DFT results

- Pb<sub>2</sub>CdO<sub>2</sub>I<sub>2</sub> (C2/m, monoclinic): rVV10 compression modulus 34 GPa
- Au<sub>2</sub>Cu<sub>3</sub>InSn<sub>6</sub> (P-3m1, trigonal): PBEsol compression modulus 81 GPa